Calculated properties

gas-phase ion-pair formation e⁻ + Si(O)Me2 → SiMe2⁺ + O⁻ + e⁻ by CCSD(T)//ωB97X-D3(BJ) (remark: not checked against measurements) => thermochemical threshold at 0 K 12.99 eV
the gas-phase dissociative ionization e⁻ + Ru(MeCp)(NH2) → Ru(NH2)⁺ + MeCp + 2 e⁻ by B2GP-PLYP-D3(BJ)//ωB97X-D3(BJ) (remark: not checked against measurements) => thermochemical threshold at 0 K 12.09 eV
gas-phase ion-pair formation e⁻ + Al(OiPr) → Al⁺ + OiPr⁻ + e⁻ by CCSD(T)//ωB97X-D3(BJ) (remark: not checked against measurements) => thermochemical threshold at 0 K 9.30 eV
gas-phase dissociative ionization e⁻ + Si(nPr)(OMe) → Si(OMe)⁺ + nPr + 2 e⁻ by ωB97M-V//ωB97X-D3(BJ) (remark: not checked against measurements) => thermochemical threshold at 0 K 9.06 eV
gas-phase ion-pair formation e⁻ + TiCl3(StBu) → TiCl3⁻ + StBu⁺ (rearranged) + e⁻ by ωB97M-V//ωB97X-D3(BJ) (remark: not checked against measurements; far from the other functionals) => thermochemical threshold at 0 K 6.62 eV
gas-phase electron-impact dissociative ionization e + CFCl2 → CCl2⁺ + F + 2e by PBE0-D3(BJ)//ωB97X-D3(BJ) (remark: not checked against measurements) => thermochemical threshold at 0 K 13.31 eV
electron-induced cleavage of a free Ru(C2H4)(CO)4 molecule into neutral Ru(C2H4)(CO)3, the CO⁺ fragment ion and 2 outgoing electrons by r²SCAN-D4//ωB97X-D3(BJ) (remark: not checked against measurements) => thermochemical threshold at 0 K 15.37 eV
gas-phase dissociative ionization e⁻ + AlMe(NEt2) → Al(NEt2) + CH3⁺ + 2 e⁻ by CCSD(T)//ωB97X-D3(BJ) (remark: not checked against measurements) => thermochemical threshold at 0 K 11.47 eV
dissociative electron capture by gaseous MnOCl2 to give MnOCl + Cl⁻ by CCSD(T)//ωB97X-D3(BJ) (remark: not checked against measurements; some of this molecule's thresholds have a large triples correction; spin-contaminated) => thermochemical threshold at 0 K -0.59 eV
electron-impact ion-pair formation from gas-phase SnCl4(PH3) producing SnCl4⁻ and PH3⁺ by B2GP-PLYP-D3(BJ)//ωB97X-D3(BJ) (remark: not checked against measurements) => thermochemical threshold at 0 K 7.38 eV
gas-phase dissociative electron attachment e⁻ + MoCp(allyl)(CO) → MoCp(allyl)⁻ + CO by r²SCAN-D4//ωB97X-D3(BJ) (remark: not checked against measurements; a ground state's spin is unsure) => thermochemical threshold at 0 K 1.37 eV
the gas-phase dissociative electron attachment e⁻ + SnO(OH)2 → Sn(OH)2⁻ + O by B2GP-PLYP-D3(BJ)//ωB97X-D3(BJ) (remark: not checked against measurements) => thermochemical threshold at 0 K 1.89 eV
SrBr⁻ formation by electron attachment to gas-phase SrBr2 with loss of a neutral bromine atom by PBE0-D3(BJ)//ωB97X-D3(BJ) (remark: not checked against measurements) => thermochemical threshold at 0 K 3.09 eV
gas-phase dissociative ionization e⁻ + HMe-amd → CH3NC(CH3)NH⁺ (rearranged) + CH3 + 2 e⁻, parent molecule: N,N'-dimethylacetamidine by ωB97M-V//ωB97X-D3(BJ) => thermochemical threshold at 0 K 9.67 eV
the gas-phase dissociative electron attachment e⁻ + HCHO → CH2⁻ + O by PBE0-D3(BJ)//ωB97X-D3(BJ) (remark: not checked against measurements) => thermochemical threshold at 0 K 6.94 eV
SO⁻ formation by electron attachment to gas-phase S(O)H with loss of a neutral hydrogen atom by ωB97M-V//ωB97X-D3(BJ) (remark: not checked against measurements) => thermochemical threshold at 0 K 1.38 eV
the gas-phase ion-pair formation e⁻ + AuMe(NH3) → AuMe⁻ + NH3⁺ + e⁻ by PBE0-D3(BJ)//ωB97X-D3(BJ) (remark: not checked against measurements) => thermochemical threshold at 0 K 10.66 eV
gas-phase DEA pathway from HfO(OH)2 to the fragment anion OH⁻ and its neutral counterpart HfO(OH) by CCSD(T)//ωB97X-D3(BJ) (remark: not checked against measurements) => thermochemical threshold at 0 K 3.40 eV
the gas-phase dissociative ionization e⁻ + MnMe(CO) → Mn(CO) + CH3⁺ + 2 e⁻ by CCSD(T)//ωB97X-D3(BJ) (remark: not checked against measurements; spin-contaminated; a structure keeps a stray imaginary mode; a ligand is only loosely held, with no true bond) => thermochemical threshold at 0 K 11.66 eV
ZrCl2⁻ formation by electron attachment to gas-phase ZrHCl2 with loss of a neutral hydrogen atom by r²SCAN-D4//ωB97X-D3(BJ) (remark: not checked against measurements) => thermochemical threshold at 0 K 1.67 eV
the gas-phase dissociative ionization e⁻ + BH2(OiPr) → BH(OiPr) + H⁺ + 2 e⁻ by B2GP-PLYP-D3(BJ)//ωB97X-D3(BJ) (remark: not checked against measurements) => thermochemical threshold at 0 K 17.93 eV
gas-phase dissociative ionization e⁻ + hmds → (CH3)2SiNSi(CH3)3 + CH3⁺ + 2 e⁻, parent molecule: bis(trimethylsilyl)aminyl radical by PBE0-D3(BJ)//ωB97X-D3(BJ) (remark: not checked against measurements) => thermochemical threshold at 0 K 11.68 eV
gas-phase dissociative electron attachment e⁻ + HfCl(NMe2) → HfCl + NMe2⁻ by r²SCAN-D4//ωB97X-D3(BJ) (remark: not checked against measurements; the spin-orbit correction may lower a closed shell slightly too much) => thermochemical threshold at 0 K 3.67 eV
gas-phase dissociative electron attachment e⁻ + SiHMe(OEt) → SiHMe + OEt⁻ by CCSD(T)//ωB97X-D3(BJ) (remark: not checked against measurements) => thermochemical threshold at 0 K 2.12 eV
gas-phase dissociative ionization e⁻ + LaEtCl2 → LaEtCl⁺ + Cl + 2 e⁻ by r²SCAN-D4//ωB97X-D3(BJ) (remark: not checked against measurements) => thermochemical threshold at 0 K 10.59 eV
the gas-phase dissociative electron attachment e⁻ + POBr3 → POBr2⁻ + Br by PBE0-D3(BJ)//ωB97X-D3(BJ) (remark: not checked against measurements) => thermochemical threshold at 0 K -0.83 eV
Cu(OH)⁻ formation by electron attachment to gas-phase CuF(OH) with loss of a neutral fluorine atom by B2GP-PLYP-D3(BJ)//ωB97X-D3(BJ) (remark: not checked against measurements; the double hybrid and the other functionals disagree) => thermochemical threshold at 0 K 2.26 eV
gas-phase dissociative electron attachment e⁻ + MoO(acac)2 → Mo(acac)2⁻ (rearranged) + O, acac: acetylacetonato by PBE0-D3(BJ)//ωB97X-D3(BJ) (remark: not checked against measurements; a ground state's spin is unsure) => thermochemical threshold at 0 K 5.13 eV
electron-attachment-induced C2H4 loss from gas-phase WOCl4(C2H4) giving WOCl4⁻ by B2GP-PLYP-D3(BJ)//ωB97X-D3(BJ) (remark: not checked against measurements) => thermochemical threshold at 0 K -3.18 eV
gas-phase dissociative ionization e⁻ + nPrOH → CH2CH2OH⁺ (rearranged) + CH3 + 2 e⁻, parent molecule: 1-propanol by PBE0-D3(BJ)//ωB97X-D3(BJ) => thermochemical threshold at 0 K 10.10 eV
ion-pair process e⁻ + InCl2(NSi2H6)(g) → InCl2⁻(g) + NSi2H6⁺(g, rearranged) + e⁻ by CCSD(T)//ωB97X-D3(BJ) (remark: not checked against measurements) => thermochemical threshold at 0 K 5.76 eV
gas-phase dissociative electron attachment e⁻ + EtPO3H2 → CH3CHP(O)(OH)2⁻ + H, parent molecule: ethylphosphonic acid by r²SCAN-D4//ωB97X-D3(BJ) (remark: not checked against measurements) => thermochemical threshold at 0 K 2.63 eV